Simulation summary

With PET-OMAD-S+D3(BJ) (machine-learned potential), we obtain for Zn₃SeTe₂ (space group Imm2) a bulk modulus of 58 GPa.
With PBEsol, we obtain for BaCuSn₃ (space group I4mm) a bulk modulus of 56 GPa.
Calculations on Pb₆SeTe₅ (space group C2/m) with PBEsol yield a bulk modulus of 46 GPa.
Calculations on BaPtPb3 (space group I4mm) with PBEsol yield a bulk modulus of 57 GPa.
With PBEsol, we obtain for B2NP (space group P3m1) a bulk modulus of 224 GPa.
Calculations on Cd₂Ag₃ (space group Immm) with PBEsol yield a bulk modulus of 101 GPa.
Calculations on AlIn3AsSb3 (space group Cm) with PET-OMat-S (machine-learned potential) yield a bulk modulus of 42 GPa.
With SevenNet-0 (machine-learned potential), we obtain for BeCdGe₂Bi₄ (space group I4̄) a bulk modulus of 36 GPa.
With PET-OMAD-S+D3(BJ) (machine-learned potential), we obtain for Sc₂InYN₄ (space group Cmmm) a bulk modulus of 194 GPa.
With PBEsol, we obtain for Co₇Al₂ (space group P3̄m1) a bulk modulus of 207 GPa.
Calculations on MgCaZn₃Te₅ (space group Imm2) with SevenNet-l3i5 (machine-learned potential) yield a bulk modulus of 37 GPa.
Calculations on Nb2Os (space group P-3m1) with HSE06 yield a bulk modulus of 265 GPa.
With PET-OMat-S (machine-learned potential), we obtain for FeIr₅ (space group Cmmm) a bulk modulus of 197 GPa.
With PET-MAD-S 1.6 (machine-learned potential), we obtain for RbLiTa₂O₆ (space group Pmm2) a bulk modulus of 145 GPa.
Calculations on MgLa₂Hg₃ (space group P4/mmm) with HSE06 (remark: doubtful: it relaxed to a cell whose proportions differ from the given one's by over 8%) yield a bulk modulus of 41 GPa.
Calculations on AlB4P3As2 (space group R3m) with PBEsol yield a bulk modulus of 128 GPa.